Simulation summary

Formula	Symmetry	Method	Remark	Spin magnetization μ₀M [T]	lab value
RaOsF6	R-3m	r2SCAN + SOC	may be wrong, to judge by measurements	0.19	-
HfTiMnRu	F-43m	r2SCAN + SOC	-	0.13	-
K2NaNiF6	I4/mmm	r2SCAN + SOC	-	0.09	-
MnNi12Ge3	P4/mmm	r2SCAN + SOC	-	0.48	-
SrCrN3	Cmcm	r2SCAN + SOC	-	0.17	-
NbMnCo4	F-43m	r2SCAN + SOC	-	1.45	-
Fe3Al	Fm-3m	r2SCAN + SOC	-	1.77	saturation magnetisation = 1.4 T
Ta2FeRu	Fm-3m	r2SCAN + SOC	-	0.32	-